DFT results

1. an isolated pair of neutral Ca and Hg atoms, lowest electronic state found, relative to the separate atoms: scalar-relativistic MP2 (remark: not checked against measurements) interatomic potential at 3 Å 0.098 eV, interatomic potential at 3.25 Å -0.030 eV
2. isolated system of one neutral chlorine atom and one neutral strontium atom, pair energy minus the sum of the isolated-atom energies, lowest state found: scalar-relativistic Hartree-Fock (remark: not checked against measurements) interatomic potential at 1.8 Å 4.940 eV, interatomic potential at 2 Å 0.038 eV, interatomic potential at 2.2 Å -2.373 eV
3. isolated system of one neutral oxygen atom and one neutral vanadium atom, pair energy minus the sum of the isolated-atom energies, lowest state found: scalar-relativistic r2SCAN (remark: not checked against measurements; r2SCAN's free V atom has a configuration that isn't the lowest in CCSD(T)) interatomic potential at 1.3 Å -3.546 eV, interatomic potential at 1.4 Å -5.621 eV
4. isolated system of one neutral phosphorus atom and one neutral antimony atom, pair energy minus the sum of the isolated-atom energies, lowest state found: scalar-relativistic PBE0 (remark: not checked against measurements) interatomic potential at 0.7 Å 507.8 eV, interatomic potential at 0.8 Å 308.2 eV, interatomic potential at 0.9 Å 192.8 eV, interatomic potential at 1 Å 125.0 eV, interatomic potential at 1.1 Å 83.12 eV, interatomic potential at 1.2 Å 55.67 eV
5. an isolated pair of neutral Li and Cr atoms, lowest electronic state found, relative to the separate atoms: scalar-relativistic ωB97M-V (remark: not checked against measurements) interatomic potential at 0.7 Å 67.97 eV, interatomic potential at 0.8 Å 42.04 eV, interatomic potential at 0.9 Å 26.18 eV, interatomic potential at 1 Å 16.77 eV, interatomic potential at 1.1 Å 11.30 eV, interatomic potential at 1.2 Å 8.129 eV
6. isolated system of one neutral manganese atom and one neutral palladium atom, pair energy minus the sum of the isolated-atom energies, lowest state found: scalar-relativistic CCSD(T) (remark: not checked against measurements) interatomic potential at 1.3 Å 28.59 eV, interatomic potential at 1.4 Å 18.65 eV, interatomic potential at 1.8 Å 1.235 eV, interatomic potential at 2 Å -0.856 eV
7. isolated system of one neutral xenon atom and one neutral barium atom, pair energy minus the sum of the isolated-atom energies, lowest state found: scalar-relativistic MP2 (remark: not checked against measurements) interatomic potential at 1.5 Å 72.79 eV, interatomic potential at 1.6 Å 54.31 eV, interatomic potential at 1.8 Å 29.15 eV, interatomic potential at 2 Å 15.77 eV, interatomic potential at 2.2 Å 8.589 eV, interatomic potential at 2.4 Å 4.680 eV
8. isolated system of one neutral nickel atom and one neutral osmium atom, pair energy minus the sum of the isolated-atom energies, lowest state found: scalar-relativistic Hartree-Fock (remark: not checked against measurements; lacks spin-orbit coupling, which matters here) interatomic potential at 1 Å 145.3 eV, interatomic potential at 1.1 Å 89.57 eV, interatomic potential at 1.2 Å 56.71 eV, interatomic potential at 1.3 Å 37.16 eV, interatomic potential at 1.4 Å 25.30 eV, interatomic potential at 1.5 Å 17.59 eV
9. isolated system of one neutral krypton atom and one neutral tantalum atom, pair energy minus the sum of the isolated-atom energies, lowest state found: scalar-relativistic PBE0 (remark: not checked against measurements; lacks spin-orbit coupling, which matters here) interatomic potential at 3 Å 0.153 eV, interatomic potential at 3.25 Å 0.077 eV, interatomic potential at 3.5 Å 0.033 eV
10. an isolated pair of neutral Zn and Re atoms, lowest electronic state found, relative to the separate atoms: scalar-relativistic Hartree-Fock (remark: not checked against measurements) interatomic potential at 0.8 Å 443.1 eV, interatomic potential at 0.9 Å 267.0 eV
11. isolated system of one neutral sulfur atom and one neutral cobalt atom, pair energy minus the sum of the isolated-atom energies, lowest state found: scalar-relativistic MP2 (remark: not checked against measurements; far from CCSD(T), as second order isn't enough) interatomic potential at 1.2 Å 18.12 eV
12. isolated system of one neutral sodium atom and one neutral tin atom, pair energy minus the sum of the isolated-atom energies, lowest state found: scalar-relativistic MP2 (remark: not checked against measurements) interatomic potential at 0.6 Å 608.5 eV, interatomic potential at 0.7 Å 373.0 eV, interatomic potential at 0.8 Å 240.8 eV, interatomic potential at 0.9 Å 154.7 eV, interatomic potential at 1 Å 97.58 eV, interatomic potential at 1.1 Å 61.98 eV